Computed values

Within r2SCAN molecular dynamics, the recoil ejection of HfCl3 from the surface of originally bare monoclinic HfO2(-111) on which O has been replaced by 2 Cl at 5.3 per nm² (kick along the outward normal to the group HfCl3 as a whole, which has 3 Hf-Cl bonds to the surface and whose Hf lies 1.59 Å below the highest atom, 1.31 nm² cell at 0 K) (remark: not checked against measurements; may be off, as the trajectory didn't conserve energy well; the threshold for a recoil of one of its atoms alone could be quite different) is found to have an E_th for ejection of Hf as HfCl4 of 1.62 eV. The recoil ejection of CuCl from the surface of initially bare Cu(110), then modified (added Cl: 8.4 per nm²) (kick along the outward normal to the group CuCl as a whole with ligands that it shared with its neighbours, which has 7 Cu-Cu, 1 Cu-Cl and 2 Cl-Cu bonds to the surface and whose Cu lies 1.82 Å below the highest atom, 0.72 nm² cell at 0 K) was studied in r2SCAN molecular dynamics (remark: this method missed its lab check on differences between elements' cohesive energies; it probably has to squeeze past another atom; the threshold for a recoil of one of its atoms alone could be quite different), where its recoil ejection threshold equals 5.45 eV and its recoil threshold energy normalised by the frozen-atom removal energy equals 1.36.